| compound | symmetry | case | method | remark | highest zone-center phonon frequency [cm⁻¹] |
|---|---|---|---|---|---|
| CdZn₃Te₄ | P-43m, #215 | lattice fixed to that of PbZn₃Te₄ | PET-OMat-S (machine-learned potential) | without LO-TO splitting | 146 |
| WRu₂Ni | P4/mmm, #123 | under uniaxial strain of +1% in the [001] direction | HSE06 hybrid DFT | without LO-TO splitting | 255 |
| NaRbSe | P4/nmm, #129 | - | PET-OMat-S (machine-learned potential) | without LO-TO splitting | 202 |
| CoSn₄ | Ccce, #68 | - | GGA-PBEsol | without LO-TO splitting | 201 |